r²SCAN predicts that the (001) surface of NaGaAs [C2/m] (7.1 Å film) has a valence band maximum below the vacuum level of 3.19 eV.

mBEEF predicts that a vanadium substitutional on Te in a sheet of O₇SeTe₂ (site fraction 1/8) has a valence band maximum below the vacuum level of 7.74 eV.

PBEsol+D3(BJ) predicts that the (110) surface of B2NP [Pmc21] (10.0 Å film) has a valence band maximum below the vacuum level of 5.19 eV.

revTPSS gives the (112̄0) trigonal MgPbSe₃Sn surface [P3m1] (8.3 Å thick) a valence band maximum below the vacuum level of 4.81 eV.

LDA gives a 2D slab of Pt₄S₃Se₅ (remark: doubtful) a valence band maximum below the vacuum level of 5.96 eV.

sX-LDA predicts that the (112̄0) rhombohedral Be₂Se₅Zn₃ surface [R3m] (5.8 Å thick) has a valence band maximum below the vacuum level of 6.60 eV.

r²SCAN gives a (100)-oriented surface of monoclinic Bi₂Se₃ (bismuth selenide) [P2₁/m] (14.4 Å thick) a valence band maximum below the vacuum level of 5.78 eV.

HISS predicts that a (100)-oriented surface of orthorhombic KP (potassium monophosphide) [P2₁2₁2₁] (15.0 Å thick) has a valence band maximum below the vacuum level of 2.54 eV.

HSE06 predicts that the (110) monoclinic zirconia surface (3.6 Å thick) has a valence band maximum below the vacuum level of 7.48 eV.

r2SCAN+rVV10 gives the (101̄1) trigonal F₆Mn₂Sr surface [P3̄1m] (7.0 Å thick) a valence band maximum below the vacuum level of 5.01 eV.

SCAN gives a 2D slab of CdPb₃SSe₃ (remark: doubtful) a valence band maximum below the vacuum level of 4.80 eV.

GGA-PBEsol predicts that the (010) monoclinic As₂CsInMg surface [C2/m] (4.4 Å thick) has a valence band maximum below the vacuum level of 4.12 eV.

vdW-DF-C09 gives the (001) InLiO₆Si₂ clinopyroxene surface (7.6 Å thick) a valence band maximum below the vacuum level of 6.02 eV.

WC gives the Te_{Se} defect in a sheet of I₂Mg₂Se (site fraction 1/7) a valence band maximum below the vacuum level of 6.14 eV.

r²SCAN gives a slab model of the (112̄0) surface of HgS₂Zn (≈8-Å-thick layer with the outermost S substituted by Te, indices in the ordered crystal's lattice basis) a valence band maximum below the vacuum level of 5.64 eV.

HSE06 predicts that the (112̄0) rhombohedral CaNi₂Sb₂Zr surface [R3m] (8.7 Å thick) has a valence band maximum below the vacuum level of 3.95 eV.